Computed values

## AuTlP$_{2}$ (11$\bar{2}$0) (R3m), 8.1 Å thick
PBE+D3 results
density of states within about 0.2 eV of the Fermi level: 0.542 states/eV per atom

## Ag$_{2}$Na (P6/mmm), indium substituting for silver, on 1 of 18 sublattice sites
DFT-PBEsol results
density of states within about 0.4 eV of the Fermi level: 0.269 states/eV per atom